r2SCAN+rVV10 gives TiGeSe₃ (space group P1̄) an E_above_hull of 72 meV per atom, a cohesive energy (E_coh) of 4.22 eV per atom and a ρ_calc of 5.15 g/cm³.